Computed values

Formula; Case; Functional; Remark; Result
Ti(OH)2Br2 + H2O → Ti(OH)3Br + HBr (gas-phase protonolysis); -; ωB97X-D3(BJ); -; "reaction entropy at 298 K and 1 bar 3.5 J/(mol K); zero-point contribution to the reaction enthalpy -8.8 kJ/mol"
Hf on Zn's site near the interface of amorphous HfO2 on amorphous InGaZn4O7; 1.5 Å into the amorphous InGaZn4O7 from interface 1, at a site bonded to 4 O, Fermi level at the VBM of amorphous InGaZn4O7, against hcp Hf and hcp Zn; DFT-HSE06; "one site in one model; includes a wider rearrangement of the stack; not converged with the cell's size; a hybrid's energy for a metal is a doubtful reference; not checked against measurements"; formation energy (charge +2) -10.48 eV